DFT results

compound	case	method	remark	result
bare Cu(100) surface	Zn atom (in C2H5Zn; bonded to C, and to 4 Cu of the surface) of the adsorbed product of the step ZnEt2 → ZnEt* + Et*, coverage 0.99 per nm²	RPBE ΔSCF on r2SCAN+rVV10 geometries	its lab check passed, but had no case like this; its calibration, in a metal, may not carry over; the product may have lower forms	BE(Zn 2p3/2) relative to the Fermi edge with single-line experimental calibration 1021.18 eV
hydroxylated w-ZnO(0001) with a bridging OH coverage of 5.6 nm⁻²	surface Zn atom (bonded to 3 O; 1.3 Å below the adsorbate-free surface's top heavy atom) beside reacted AlEt3 (split into C4H10Al (on O) and C2H5 (on Zn)), coverage 0.92 per nm²	HSE06 ΔSCF on r2SCAN+rVV10 geometries	its lab check passed, but had no case like this; the slab has an unscreened polarization field; the slab's own field lowers the top's lines by roughly 0.2 eV against the substrate's; its calibration, in a metal, may not carry over; other products may be lower	Zn 2p3/2 binding energy (referenced to the vacuum level of the adsorbate-free surface, calibrated to one measured line) 1024.55 eV